First-principles data

1. MoO3/MoSe2 vdW heterojunction: r²SCAN+rVV10 with HSE06 band edges (remark: unreliable, as it has next to no gap; this method failed a lab check: barrier for holes) valence band offset of MoSe2 with respect to MoO3 2.789 eV